Computed values

[DFT (PBEsol)] Cd4Mg3S5Se2 (R3m): Debye temperature (elastic) = 233.9 K
[DFT (PBEsol)] NiHfZrSi3 (Amm2): Debye temperature (elastic) = 388.6 K
[hybrid DFT (HSE06)] InAuPt2 (P4/mmm): Debye temperature (elastic) = 256.9 K
[hybrid DFT (HSE06)] ZnMo2 (P-3m1): Debye temperature (elastic) = 399.9 K